r2SCAN on HSE06 geometries gives a tantalum–nitrogen defect pair (Ta_Hf–N_O) in HfZrO4 (space group Pc, No. 7) (polar orthorhombic phase, Hf and Zr in alternate (001) planes, charge -1, spin 1/2, on the O site with 2 Hf and 2 Zr at a mean 2.19 Å, about C1 symmetry, nucleus: N with 1 Ta at 2.03 Å, 2 Zr at 2.09 to 2.19 Å and 1 Hf at 2.21 Å, part of the defect, 2.03 Å from the atom with the most spin) (remark: in a test radical the isotropic part was over 25% off the all-electron value) an a_iso(¹⁴N) of -1.13 MHz and a ¹⁴N anisotropic hyperfine constant b (A∥ = a + 2b) of 0.95 MHz. HSE06 gives Rh on In's site in zinc-blende InP (space group F-43m) (net spin 2 μB at charge 0 and 3 μB at charge -1) (remark: the spin is unsure; such values missed their lab check) a lattice relaxation energy in charge state 0, starting from the relaxed structure of charge state -1 of 0.19 eV, an electron–phonon coupling strength (Huang–Rhys factor) in charge state 0, from the geometry of charge state -1 of 12, a ħΩ (charge 0, 0/-1 configuration coordinate) of 15 meV, a lattice relaxation energy in charge state -1, starting from the relaxed structure of charge state 0 of 0.20 eV, an electron–phonon coupling strength (Huang–Rhys factor) in charge state -1, from the geometry of charge state 0 of 12 and a ħΩ (charge -1, 0/-1 configuration coordinate) of 15 meV. r2SCAN predicts that an O atom (bonded to 1 Ga and 3 Zn; 3.27 Å from the defect) at an O vacancy (charge 0; the missing O was bonded to 1 Ga and 3 Zn; nearest metals Zn at 1.4 Å, Zn at 1.8 Å, Zn at 1.9 Å, Ga at 3.0 Å and Zn at 3.4 Å) in amorphous Ga-Zn oxide (Ga:Zn = 1:5) (remark: not checked against measurements; a learned potential made the glass; includes a lasting rearrangement of the glass; with the core hole its sign may differ) has an O 1s binding energy shift in the initial-state approximation, relative to the O mean in the pristine film of 0.40 eV and a change in the atom's initial-state O 1s binding energy on introducing the defect of -0.22 eV. r2SCAN with semicore states predicts that an O atom (bonded to 1 In and 3 Zn at 1.93 to 2.32 Å) in amorphous In-Zn-O with In:Zn = 1:5 (quenched sample no. 6, free of defects) (remark: such values missed their lab check; a learned potential made the glass) has a ¹⁷O quadrupolar coupling constant C_Q of 1.99 MHz.